Computed values

SiHCH3(ads) → CH3(ads) + SiH(ads) on NiSi(010) (Ni–Si termination, axis order b < a < c) | rev-vdW-DF2 | C-Si distance in the transition state (breaking bond) 2.11 Å | magnitude of the transition state's imaginary frequency (rigid slab) 126 cm-1 | net Bader charge on the adsorbate in the transition state -0.07 e | zero-point correction to the forward barrier -0.04 eV
reaction SiCH3* → CH3* + Si* on Ni-terminated δ-Ni2Si(100) (axes b < a < c) precovered with 13.4 Si per nm², 1.05 nm² cell | rev-vdW-DF2 (remark: the surface itself rearranges) | C-Si distance in the transition state (breaking bond) 2.20 Å | magnitude of the transition state's imaginary frequency (rigid slab) 229 cm-1 | net Bader charge on the adsorbate in the transition state -0.19 e | zero-point correction to the forward barrier -0.06 eV
reaction SiH3CH3* → CH3* + SiH3* on Si-terminated C54-TiSi2(111) precovered with 5.9 I per nm², 1.36 nm² cell | rev-vdW-DF2 (remark: the layer has a lower arrangement that the search missed; DFT didn't follow the whole path) | C-Si distance in the transition state (breaking bond) 2.19 Å | magnitude of the transition state's imaginary frequency (rigid slab) 167 cm-1 | net Bader charge on the adsorbate in the transition state -0.66 e | zero-point correction to the forward barrier -0.05 eV
the reaction cyclo[C(CH3)(SiH)CHCHCHCH]* → (MeCp)* + SiH* on Si-terminated ZrSi2(021) (axes c < a < b) | rev-vdW-DF2 | C-Si distance in the transition state (breaking bond) 2.30 Å | magnitude of the transition state's imaginary frequency (rigid slab) 129 cm-1 | net Bader charge on the adsorbate in the transition state -0.51 e | zero-point correction to the forward barrier -0.04 eV